First-principles data

rVV10 gives rhombohedral C3 Ge2 [R3m] (at the lattice parameters of Si2C3) a D(E) averaged from about 0.2 eV below to about 0.2 eV above EF of 0.149 states/eV per atom. revPBE predicts that tetragonal Sn1 Te4 Zn3 [P4/mmm] has a D(E) averaged from about 0.2 eV below to about 0.2 eV above EF of 0.303 states/eV per atom. GGA-PBE gives rock-salt zirconium(III) nitride a D(E) averaged from about 0.2 eV below to about 0.2 eV above EF of 0.336 states/eV per atom, an average Fermi velocity of 10.11 10⁵ m/s, a VRH shear modulus G of 154.4 GPa, a VRH Young's modulus of 384.9 GPa, an elastic modulus C11 of 544.1 GPa and an elastic modulus C12 of 106.9 GPa. As measured, it has a shear modulus of 159 GPa (NaCl type), a Young's modulus of 510 GPa (fcc), a C11 of 471 GPa (rock salt) and a C12 of 88 GPa (rock salt). r²SCAN gives tetragonal Al2 O6 Sn1 Sr1 [P4/mmm] (under 8 GPa) a D(E) averaged from about 0.2 eV below to about 0.2 eV above EF of 0.075 states/eV per atom. r²SCAN predicts that a sheet of TiMoTe4 has a D(E) averaged from about 0.2 eV below to about 0.2 eV above EF of 0.587 states/eV per atom. LAK gives tetragonal Ag3 In2 Sn1 [P4/mmm] (uniaxially strained by +2.25% along [100], zero transverse strain) (remark: doubtful) a D(E) averaged from about 0.2 eV below to about 0.2 eV above EF of 0.344 states/eV per atom. RPBE predicts that PdNiAg2 [Pmmm] (+1.6% biaxial strain in the (010) plane, other dimensions held) has a D(E) averaged from about 0.2 eV below to about 0.2 eV above EF of 1.032 states/eV per atom, a spin polarization near the Fermi level of -62.30 %, a maximum atom-resolved spin moment of 0.496 Bohr magnetons, a strain energy of 5.448 meV per atom and a half-trace of the in-plane stress tensor (compression negative) of 3.320 GPa. GGA-PBEsol predicts that a two-dimensional crystal of vanadyl molybdate (VMoO5) (uniaxial strain of -1% in the sheet plane, transverse to the shortest primitive vector) has a D(E) averaged from about 0.2 eV below to about 0.2 eV above EF of 0.224 states/eV per atom, a spin polarization near the Fermi level of 26.43 %, a strain energy of 0.216 meV per atom and a 2D uniaxial stress σ (positive in tension) of -0.319 N/m.